Computed values

the Ta-Nb compound Ta10Nb3 in P-1 (at 6 GPa) was studied in r2SCAN, where its atomic volume equals 17.6 Å³/atom.
Within r²SCAN+SOC, YSF in P4/nmm (on the lattice of NdSF) is found to have a computed band gap E_g of 1.89 eV.
Within BEEF-vdW, Ag2In4BiSbS4 in C222 is found to have an atomic volume of 30.2 Å³/atom.
Within r2SCAN, the Eu-Cu-Ga compound EuCu2Ga2 in P4/nmm is found to have a total magnetic moment per atom of 1.41 Bohr magnetons per atom.
Within HSE06, SrAg2GeS4 in Pmn21 (+1.5% biaxial strain in the (100) plane) is found to have a cell parameter a of 8.994 angstrom, a lattice constant b of 6.754 angstrom, a unit-cell edge length c of 6.591 angstrom, a crystal density of 4.183 g cm⁻³, an average nearest-neighbor distance of 2.386 angstrom and a shortest S–neighbor distance in the first coordination shell of 2.203 angstrom. As measured, unstrained SrAg2GeS4 (tetragonal, I-42m) has a density of 4.688 g/cm³ (calculated from X-ray cell).
Ba2GaNbO6 (barium gallium niobium oxide) in Fm-3m was studied in PBEsol, where its atomic volume equals 12.9 Å³/atom.
the Au-Cu-In compound Au2CuIn in I-4m2 was studied in PBEsol (remark: without LO-TO splitting), where its highest Γ-point phonon frequency equals 156 cm⁻¹.
Rb2NbSeCl5 in I4mm was studied in LAK, where its computed band gap E_g equals 2.05 eV.
HgGaSe2 (mercury gallium selenide) in I4/mcm (at 4 GPa) was studied in PBEsol, where its atomic volume equals 21.2 Å³/atom.
Within PBEsol, the Cr-Fe-Ni compound CrFe2Ni9 in P4/mmm is found to have a total magnetic moment per atom of 0.97 Bohr magnetons per atom.
Within MACE-MPA-0 (machine-learned potential), HfZr2Si2 (hafnium zirconium silicide) in P3m1 is found to have an atomic volume of 21.5 Å³/atom.
the Ba-Sr-Ir-Mg compound BaSrIrMg in R3m (+1.2% biaxial strain in the (0001) plane) was studied in vdW-DF2 (remark: doubtful), where its mean magnitude of the group velocity on the Fermi surface equals 3.824 10⁵ m/s.
Within LDA, NiAg in Pmma (spins ferromagnetic) is found to have a total magnetic moment per atom of 0.14 Bohr magnetons per atom.
Within MACE-MPA-0 (machine-learned potential), stannite Cu2CdSnTe4 (+1.2% biaxial strain in the (110) plane) is found to have an energy relative to the unstrained structure of 2.027 meV per atom and a mean in-plane stress (negative in compression) of 0.860 GPa.
Within PBEsol, NbVN2 (niobium vanadium nitride) in Pmm2 is found to have a computed band gap E_g of 0.00 eV.
KAc2OsSe6 (potassium actinium osmium selenide) in Fm-3m was studied in WC, where its N(E) within ~0.2 eV of E_F equals 1.013 states/eV per atom, its spin polarisation of the electronic states near the Fermi level equals 5.94 % and its maximum local spin moment equals 0.469 μB.